Crystal	Symmetry	System	Functional	Remark	Total spin magnetic moment of the cell [μB]	Highest spin magnetic moment among all atomic sites [μB]
tin titanium sulfide SnTi₂S₆	#164	Bi_{S} center (site 1 of 3), dopant: Bi, 4.17%	DFT-LDA	doubtful	0.002	0.000